[a mean-field microkinetic model on optB88-vdW//rev-vdW-DF2 (worse than guessing on published processes)] thermal ALD of Co on Co(0001) from CoCp(CO)2, then chd, doses: 10 Pa for 2 s then 100 Pa for 10 s, with 5 s purges, chd: 1,3-cyclohexadiene (remark: this model missed its lab check; the model has no sink for the precursor's carbon, so any that stays limits growth; saturation is unsure, as dense layers rebuild the surface; no growth of Co, with solid C favoured; that may be false, as this functional puts deposition too far uphill): net Co growth per cycle (100 °C) = 0.00 atoms/nm², net Co growth per cycle (200 °C) = 0.00 atoms/nm², net Co growth per cycle (400 °C) = 0.00 atoms/nm²
[a mean-field microkinetic model on optB88-vdW//rev-vdW-DF2 (worse than guessing on published processes)] thermal atomic layer deposition of CoSi₂ from Co(CH₂CHCH₂)(CO)₃, followed by SiH₄ and then H₂, on the Si-terminated CoSi₂(111) surface, doses: 10 Pa for 2 s then 100 Pa for 10 s then 100 Pa for 10 s, with 5 s purges (remark: this model missed its lab check; growth from the precursor alone may be false; the model has no sink for the precursor's carbon, so any that stays limits growth; self-limited growth, with solid C favoured): net Co growth per cycle (300 °C) = 1.9 atoms/nm², net Si growth per cycle (300 °C) = 3.8 atoms/nm²